First-principles data

| Formula | Symmetry | Case | Method | Remark | Substitutional energy [eV] |
|---|---|---|---|---|---|
| ilmenite-type LiNbO<sub>3</sub> | - | Ir<sub>Nb</sub>, 1 in 8 | r2SCAN+rVV10 | - | 8.51 |
| ordered TaAs<sub>0.4</sub>P<sub>0.6</sub> | P-6m2 | Sb<sub>P</sub> (site 2 of 2), 1 in 9 | GAM | doubtful: it includes the strain energy of another functional's geometry | 2.84 |
| Nb3Sb2Te5 | I-43m | Pb substituting for Sb, 1 in 8 | vdW-DF2 | - | 0.76 |
| B-Ta<sub>2</sub>O<sub>5</sub> | - | Ge<sub>Ta</sub>, 1 in 8 | GGA-PBEsol | - | 6.72 |
| ordered Hf<sub>0.25</sub>Zr<sub>0.75</sub>C | R-3m | N<sub>C</sub> (next to 6 Zr), 1 in 16 | r2SCAN+SOC | doubtful: it includes the strain energy of another functional's geometry | -2.26 |
| Sc<sub>4</sub>Pt<sub>3</sub>Ga | R-3m | Si<sub>Ga</sub>, 1 in 4 | r²SCAN | - | 0.23 |
| InGaAlSb<sub>3</sub> | Pm | Pb<sub>Al</sub> (site 2 of 2), 1 in 4 | PET-MAD-S 1.6 (machine-learned potential) | - | 0.87 |
| Y<sub>5</sub>Ir<sub>2</sub> | P-1 | Pd<sub>Ir</sub>, 1 in 8 | r2SCAN+SOC | doubtful: it includes the strain energy of another functional's geometry | 0.49 |
| V<sub>2</sub>HfTa<sub>2</sub>C<sub>5</sub> | R3m | Si<sub>C</sub> (next to 3 Hf and 3 Ta), 1 in 20 | GGA-PBEsol | - | 4.11 |
| MoVSe<sub>4</sub> | Pmma | Bi<sub>Se</sub> (next to 1 Mo and 2 V), 1 in 16 | HSE06 | doubtful: it includes the strain energy of another functional's geometry | 1.58 |
| Mg2Ag2In | P4/mbm | Zn substituting for In, 1 in 6 | r²SCAN | doubtful | 0.50 |
| Nb<sub>6</sub>PtAg | Pm-3 | Ni<sub>Pt</sub>, 1 in 4 | AM05 | doubtful: it includes the strain energy of another functional's geometry | 1.55 |
| HfRhCuAl | F-43m | Sc substituting for Hf, 1 in 8 | SG4 | - | -0.13 |
| NbVCo<sub>2</sub>Ge<sub>2</sub> | Pm | Ni<sub>Co</sub> (site 1 of 8), 1 in 16 | r²SCAN | - | 0.56 |
| Ni<sub>7</sub>Al | Fm-3m | Cd<sub>Al</sub>, 1 in 4 | LDA | doubtful: it includes the strain energy of another functional's geometry | 2.52 |
| LaIrPdAs<sub>2</sub> | P4/nmm | Pb<sub>As</sub> (5-fold site), 1 in 16 | GAM | doubtful: it includes the strain energy of another functional's geometry | 1.24 |